Calculations on the complex formed by substitutional Sn and the vacancy in Si (elemental silicon) (charge -1, spin 1/2, about C2h symmetry, nucleus: Si with 4 Si at 2.35 to 2.36 Å, 3.9 Å from the atom with the most spin, mean of 4 alike) with HSE06 (remark: sensitive to the k-mesh; the isotropic part lacks core polarization) yield an isotropic part of the ²⁹Si hyperfine tensor of -8.16 MHz and an anisotropic part b of the silicon-29 hyperfine interaction (where A∥ = a + 2b) of -2.34 MHz.